Calculated properties

Compound & System & Theory & Remark & Principal ¹¹⁹Sn hyperfine value (smallest in size) [MHz] & Principal ¹¹⁹Sn hyperfine value (middle in size) [MHz] & Principal ¹¹⁹Sn hyperfine value (largest in size) [MHz] \\
\hline
cassiterite (SnO2) & point defect Zn(Sn), charge -1, spin 1/2, about Cs symmetry, nucleus: Sn with 6 O at 2.06 to 2.07 Å, 4.8 Å from the atom with the most spin, mean of 2 alike & hybrid DFT (HSE06) & the isotropic part lacks core polarization & 10.9 & 13.1 & 13.2 \\